DFT results

SevenNet-0 (machine-learned potential) run on RuCoNiSi6 (space group I4mm) finished: bulk modulus B_0 = 155 GPa
SevenNet-0 (machine-learned potential) run on ZrGeO4 (space group P2_12_12, No. 18) finished: bulk modulus B_0 = 184 GPa [observed: ZrGeO4 (I41/a): bulk modulus = 238 GPa]